{"formula": "zinc-blende GaAs", "sg": "F-43m", "case": "interstitial C, neutral, 2 unpaired electrons, 1e20 defects/cm³, 300 K, relaxation-time approximation", "xc": "HSE06 (partly with r2SCAN force constants) + T-matrix and Boltzmann transport", "remark": "the same calculation in r2SCAN missed its lab check; leaves out scattering by the defect's spin or reorientation; from a small supercell, whose images affect the defect strongly; rough, as an atom is too loosely held to be harmonic", "phonon frequency (below which 50% of the heat is carried) [THz]": 1.5, "phonon mean free path (below which 50% of the heat is carried) [nm]": 180}
{"formula": "zinc-blende ZnTe", "case": "zinc-site carbon, neutral, 1e20 defects/cm³, 300 K, relaxation-time approximation", "xc": "PBEsol (partly with r2SCAN force constants) + T-matrix and Boltzmann transport", "remark": "the same calculation in r2SCAN missed its lab check; from a small supercell, whose images affect the defect strongly", "phonon frequency (below which 50% of the heat is carried) [THz]": 0.88, "phonon mean free path (below which 50% of the heat is carried) [nm]": 310}
{"formula": "monoclinic ZrO2", "sg": "P21/c", "case": "Ge on Zr's site, neutral, 1e20 defects/cm³, 300 K, relaxation-time approximation", "xc": "PBEsol (partly with r2SCAN force constants) + T-matrix and Boltzmann transport", "remark": "the same calculation in r2SCAN missed its lab check; the host's anharmonic force constants fit less well than usual", "phonon frequency (below which 50% of the heat is carried) [THz]": 2.7, "phonon mean free path (below which 50% of the heat is carried) [nm]": 27}
{"formula": "zinc-blende silicon carbide", "case": "carbon-site magnesium, charge +1, 1 unpaired electron, Mg relaxed off the site, like an interstitial beside a vacancy, no free-carrier scattering, 1e20 defects/cm³, 300 K, relaxation-time approximation", "xc": "r2SCAN + T-matrix and Boltzmann transport", "remark": "this method missed its lab check on dopants that give free carriers; the defect's scattering is probably a little low; leaves out scattering by the defect's spin or reorientation; may not be converged in the phonon mesh; rough, as its electronic state depends on the k-points", "phonon frequency (below which 50% of the heat is carried) [THz]": 1.7, "phonon mean free path (below which 50% of the heat is carried) [nm]": 2900}
{"formula": "zinc-blende AlAs", "sg": "F-43m", "case": "Ni on Al's site, neutral, 3 unpaired electrons, 1e20 defects/cm³, 300 K, relaxation-time approximation", "xc": "PBEsol (partly with r2SCAN force constants) + T-matrix and Boltzmann transport", "remark": "the same calculation in r2SCAN missed its lab check; leaves out scattering by the defect's spin or reorientation", "phonon frequency (below which 50% of the heat is carried) [THz]": 1.7, "phonon mean free path (below which 50% of the heat is carried) [nm]": 370}
{"formula": "zinc-blende Ge0.5Si0.5", "case": "silicon-site tungsten, ordered model, charge -1, 1 unpaired electron, no free-carrier scattering, 1e20 defects/cm³, 300 K, relaxation-time approximation", "xc": "HSE06 (partly with r2SCAN force constants) + T-matrix and Boltzmann transport", "remark": "the same calculation in r2SCAN missed its lab check on dopants that give free carriers; leaves out scattering by the defect's spin or reorientation; from a small supercell, whose images affect the defect strongly; the real, disordered material conducts heat much less well; the force constants are rough", "phonon frequency (below which 50% of the heat is carried) [THz]": 1.4, "phonon mean free path (below which 50% of the heat is carried) [nm]": 370}
{"formula": "diamond (carbon)", "case": "magnesium interstitial, charge -2, no free-carrier scattering, 1e20 defects/cm³, 300 K, relaxation-time approximation", "xc": "HSE06 (partly with r2SCAN force constants) + T-matrix and Boltzmann transport", "remark": "the same calculation in r2SCAN missed its lab check on dopants that give free carriers; from a small supercell, whose images affect the defect strongly", "phonon frequency (below which 50% of the heat is carried) [THz]": 3.5, "phonon mean free path (below which 50% of the heat is carried) [nm]": 3100}
{"formula": "cubic boron arsenide", "case": "iron interstitial, charge +1, 3 unpaired electrons, no free-carrier scattering, 1e20 defects/cm³, 300 K, relaxation-time approximation", "xc": "PBEsol (partly with r2SCAN force constants) + T-matrix and Boltzmann transport", "remark": "the same calculation in r2SCAN missed its lab check on dopants that give free carriers; leaves out scattering by the defect's spin or reorientation; rough, as its electronic state depends on the k-points; sensitive to a small gap between the defect's levels", "phonon frequency (below which 50% of the heat is carried) [THz]": 2.0, "phonon mean free path (below which 50% of the heat is carried) [nm]": 680}
{"formula": "c-indium oxide", "case": "nickel interstitial, charge +4, no free-carrier scattering, 1e20 defects/cm³, 300 K, relaxation-time approximation", "xc": "r2SCAN + T-matrix and Boltzmann transport", "remark": "this method missed its lab check on dopants that give free carriers; the defect's scattering is probably a little low", "phonon frequency (below which 50% of the heat is carried) [THz]": 1.2, "phonon mean free path (below which 50% of the heat is carried) [nm]": 160}
{"formula": "zinc-blende ZnSe", "sg": "F-43m", "case": "hydrogen interstitial, charge +1, no free-carrier scattering, 1e20 defects/cm³, 300 K, relaxation-time approximation", "xc": "r2SCAN + T-matrix and Boltzmann transport", "remark": "this method missed its lab check on dopants that give free carriers; the defect's scattering is probably a little low; rough, as an atom is too loosely held to be harmonic", "phonon frequency (below which 50% of the heat is carried) [THz]": 1.5, "phonon mean free path (below which 50% of the heat is carried) [nm]": 60}
{"formula": "ZnInGaO4 (indium gallium zinc oxide)", "sg": "R3m", "case": "indium-site boron, ordered model, charge +3, 1 unpaired electron, B relaxed off the site, no free-carrier scattering, 1e20 defects/cm³, 300 K, relaxation-time approximation", "xc": "HSE06 (partly with r2SCAN force constants) + T-matrix and Boltzmann transport", "remark": "the same calculation in r2SCAN missed its lab check on dopants that give free carriers; the defect's scattering is probably a little low; leaves out scattering by the defect's spin or reorientation; the real, disordered material conducts heat much less well", "phonon frequency (below which 50% of the heat is carried) [THz]": 1.3, "phonon mean free path (below which 50% of the heat is carried) [nm]": 220}
{"formula": "beta-gallium oxide", "case": "gallium-site nickel, octahedral Ga site, charge +1, no free-carrier scattering, 1e20 defects/cm³, 300 K, relaxation-time approximation", "xc": "r2SCAN + T-matrix and Boltzmann transport", "remark": "this method missed its lab check on dopants that give free carriers; the defect's scattering is probably a little low; the change in the bonds probably reaches beyond the atoms calculated", "phonon frequency (below which 50% of the heat is carried) [THz]": 2.2, "phonon mean free path (below which 50% of the heat is carried) [nm]": 85}
{"formula": "m-hafnium oxide", "case": "hafnium-site copper, charge -2, 1 unpaired electron, Cu relaxed off the site, no free-carrier scattering, 1e20 defects/cm³, 300 K, relaxation-time approximation", "xc": "r2SCAN + T-matrix and Boltzmann transport", "remark": "this method missed its lab check on dopants that give free carriers; the defect's scattering is probably a little low; leaves out scattering by the defect's spin or reorientation; the host's anharmonic force constants fit less well than usual", "phonon frequency (below which 50% of the heat is carried) [THz]": 2.1, "phonon mean free path (below which 50% of the heat is carried) [nm]": 34}
{"formula": "wurtzite indium nitride", "sg": "P6_3mc", "case": "indium-site carbon, charge +1, C relaxed off the site, no free-carrier scattering, 1e20 defects/cm³, 300 K, relaxation-time approximation", "xc": "HSE06 (partly with r2SCAN force constants) + T-matrix and Boltzmann transport", "remark": "the same calculation in r2SCAN missed its lab check on dopants that give free carriers; the defect's scattering is probably a little low; from a small supercell, whose images affect the defect strongly; rough, as an atom is too loosely held to be harmonic", "phonon frequency (below which 50% of the heat is carried) [THz]": 2.7, "phonon mean free path (below which 50% of the heat is carried) [nm]": 22}